DFT results

Calculations on Cu (fcc) sigma-3 (112)[1$\bar{1}$0] symmetric tilt grain boundary containing P (solute swapped for a Cu atom 3.0 Å from the plane of the boundary, one per 0.63 nm² of boundary area) with r2SCAN (remark: this method missed its lab check) yield an E$_{seg}$ vs. substitutional solute in bulk Cu (E$_{seg}$ < 0: segregation favored) of -0.30 eV.